Task: estimate the PBEsol ΔSCF on r2SCAN+rVV10 geometries result for a surface O atom (bonded to H and Si, and to La of the adsorbate; level with the adsorbate-free surface's top heavy atom) beside the adsorbed product of the step La-O-H* + Hf(NMe2)4 → La-O-Hf(NMe2)3* + HNMe2 (earlier: LaCp3 binds at O-H and loses Cp as CpH, then H2O replaces the grafted group's Cp with OH, releasing CpH (twice)) on α-cristobalite SiO2(101) with 4.9 single silanols per nm² (coverage 0.61 per nm²) (remark: its lab check passed, but had no case like this; the product may have lower forms).
Answer: binding energy E_b of the oxygen 1s level with respect to the vacuum level of the surface without adsorbates (calibrated to one measured line) 538.91 eV and O 1s binding energy shift relative to the substrate peak 0.97 eV